DFT results

| Formula | Space group | Case | Method | Result |
|---|---|---|---|---|
| InPt₂Ca₂ | C2/c, No. 15 | (100) slab, 4.8-Å-thick slab | r2SCAN meta-GGA | density of states within about 0.2 eV of the Fermi level 0.507 states/eV per atom |
| WPd8 | I4/mmm | (110) surface, 17.4 Å film | r2SCAN meta-GGA | density of states within about 0.2 eV of the Fermi level 0.725 states/eV per atom |
| BaAg2Al | P63/mmc | (10-10) surface, 4.0 Å film | DFT (PBEsol) | density of states within about 0.2 eV of the Fermi level 0.828 states/eV per atom |
| AgY₄La | P4/mmm, No. 123 | - | r2SCAN meta-GGA | density of states within about 0.2 eV of the Fermi level 1.567 states/eV per atom |
| RuCrNbTa | P4mm, No. 99 | - | DFT (PBEsol) | density of states within about 0.2 eV of the Fermi level 0.434 states/eV per atom; mean Fermi velocity 3.681 10⁵ m/s; shear modulus (Hill average) 95.08 GPa; Young's modulus (Hill average) 253.4 GPa; elastic constant C11 436.8 GPa; elastic constant C12 159.0 GPa |
| CrIr3 | Pmmn | - | HSE06 hybrid DFT | density of states within about 0.2 eV of the Fermi level 0.692 states/eV per atom |
| CuAu₄ | I4/m, No. 87 | - | r2SCAN meta-GGA | density of states within about 0.2 eV of the Fermi level 0.265 states/eV per atom |
| Zn₂AuLa₃ | P4/mmm, No. 123 | (110) slab, 10.5-Å-thick slab | DFT (PBEsol) | density of states within about 0.2 eV of the Fermi level 0.941 states/eV per atom |